Simulation summary

formula  symmetry  functional  remark  excess enthalpy over a mechanical mixture of I-4m2 Al₃As₂Sb and I-4m2 Al₃P₂Sb [meV/atom]
Al3AsPSb  C2221  PBEsol+D3  doubtful: it includes the strain energy of another functional's geometry  0.110